First-principles data

Crystal; Symmetry; Case; Functional; Distance between the Cd-Se neighbours that the load stretches most (at 0% tensile strain) [Å]; Distance between the Cd-Se neighbours that the load stretches most (at 1% tensile strain) [Å]; Distance between the Cd-Se neighbours that the load stretches most (at 2.5% tensile strain) [Å]; Distance between the Cd-Se neighbours that the load stretches most (at 5% tensile strain) [Å]; Distance between the Cd-Se neighbours that the load stretches most (at 7.5% tensile strain) [Å]; Distance between the Cd-Se neighbours that the load stretches most (at 10% tensile strain) [Å]
CdSe; No. 186; wurtzite-type, stretched along [0001] with transverse and shear stresses relaxed to zero; r2SCAN; 2.659; 2.666; 2.678; 2.701; 2.735; 2.776